Formula  System  Functional  Remark  Shortest Ru–Ru bond [Å]  Maximum Ru–Ru bond length [Å]  Ruthenium–chlorine bond distance to the adsorbate [Å]
clean Ru(0001) surface  surface Ru atom (bonded to 9 Ru, and to Cl of the adsorbate; level with the adsorbate-free surface's top heavy atom; one of 3 alike) beside intact adsorbed SiHCl3, surface coverage 0.99 nm⁻²  r2SCAN+rVV10  at best metastable, as a reacted form is lower  2.58  2.75  2.68